Simulation summary

| crystal | space group | case | functional | remark | highest power factor over relaxation time (300 K) [×10¹⁰ W/(m K² s)] | highest power factor over relaxation time (600 K) [×10¹⁰ W/(m K² s)] | highest power factor over relaxation time (900 K) [×10¹⁰ W/(m K² s)] |
|---|---|---|---|---|---|---|---|
| TiS5 | Cmcm | holes | HSE06 + SOC | - | 11 | 11 | 19 |
| C2H5KN3O3PS2 | P-1 | holes | r²SCAN + SOC | The holes are so heavy that they may hop rather than move in bands, which the calculation assumes | 3.4 | 2.9 | 2.5 |
| Be₂PN₃ | Cmc2₁, orthorhombic | n-type carriers | HSE06 + SOC | - | 14 | 47 | 84 |
| Ge₂SiS₄ | P2₁/c, monoclinic | holes | r²SCAN + SOC | - | 9.5 | 15 | 17 |